First-principles data

Compound  Case  Functional  Remark  C_Q (e²qQ/h) of ¹¹⁵In [MHz]
InGaZnO4 in the amorphous state  In atom (bonded to 5 O at 2.09 to 2.24 Å), quenched, defect-free, sample ID 2  LAK on r²SCAN geometries  such values missed their lab check, which had only other elements; a learned potential made the glass  -185